DFT results

[DFT (r2SCAN)] Rb2H(BH4) (Imm2, #44): electron effective mass for density of states calculations = 3.3 m_e, conduction-band effective DOS at 300 K = 1.5e+20 cm^-3, energy distance from the lowest conduction band to the next = 0.35 eV, effective mass (holes) = 6.0 m_e, density-of-states mass md* for holes = 13 m_e, effective DOS Nv (T = 300 K) = 1.1e+21 cm^-3
[DFT (r2SCAN)] YMg2As2 (P-3m1, #164): D(EF) = 0.29 per eV per atom
[DFT (r2SCAN)] Zn(NO3)2 (zinc nitrate) (R-3, #148): electron band mass = 9.80 m_e
[DFT (r2SCAN)] Ni9Zn2Ga (P4/mmm, #123): E_form = -0.16 eV per atom
[DFT (r2SCAN)] Ba2Ag4In3Ga (P-4m2, #115): average Bader volume of Ba = 28.3 Å³, average Bader volume of Ag = 26.0 Å³, average Bader volume of In = 26.1 Å³, average Bader volume of Ga = 23.4 Å³
[DFT (r2SCAN)] BaCa2Ge3O9 (P-1, #2): average Bader volume of Ba = 24.4 Å³, average Bader volume of Ca = 12.1 Å³, average Bader volume of Ge = 8.0 Å³, average Bader volume of O = 15.8 Å³
[hybrid DFT (HSE06)] Zr6In2S (Fm-3m): calculated band-gap energy = 0.13 eV
[DFT (r2SCAN)] La3Y2Au3 (Immm): average Bader volume of La = 24.6 Å³, average Bader volume of Y = 25.5 Å³, average Bader volume of Au = 33.6 Å³
[r2SCAN+rVV10] Y5SiTe4 (I4/m, #87): average Bader volume of Y = 17.0 Å³, average Bader volume of Si = 36.6 Å³, average Bader volume of Te = 40.2 Å³
[DFT (r2SCAN)] Ti4CuAu3 (P4mm): net spin moment = 0.00 μ_B/atom
[DFT (r2SCAN)] MgFePt6 (P4/mmm, #123): cell volume per atom = 14.9 Å³/atom
[DFT (r2SCAN)] YScAl3Si2 (Cm, #8): 4d-projected electron count per Y site in the occupied bands = 2.5, centre of gravity of the occupied Y 4d states with respect to the Fermi energy = -2.56 eV, 3d-projected electron count per Sc site in the occupied bands = 2.0, centre of gravity of the occupied Sc 3d states with respect to the Fermi energy = -1.94 eV, 3p-projected electron count per Al site in the occupied bands = 2.1, centre of gravity of the occupied Al 3p states with respect to the Fermi energy = -3.86 eV
[DFT (r2SCAN)] Ba2CuTaS6 (P-3m1, #164): distance between the nearest copper and sulfur atoms = 2.42 Å, distance between the nearest tantalum and sulfur atoms = 2.44 Å, distance between the nearest barium and sulfur atoms = 3.37 Å
[r2SCAN+U] conichalcite (calcium copper arsenate hydroxide): Cu quadrupolar coupling magnitude = 81.8 MHz, highest nuclear quadrupole resonance frequency of copper = 46.5 MHz, Vzz(H) = 3.21 ×10²¹ V/m², asymmetry parameter of the electric field gradient at H = 0.04, H quadrupolar coupling magnitude = 0.222 MHz, highest nuclear quadrupole resonance frequency of hydrogen = 0.168 MHz
[DFT (r2SCAN)] Sr3EuIrO6 (R-3c, #167): ab-plane hole mass = 3.5 m_e, hole effective mass along the c axis = 4.5 m_e
[DFT (r2SCAN)] ZrFeB4 (Cmmm): ⟨q_Bader⟩(Zr) = 1.87 e, ⟨q_Bader⟩(Fe) = 0.44 e, ⟨q_Bader⟩(B) = -0.58 e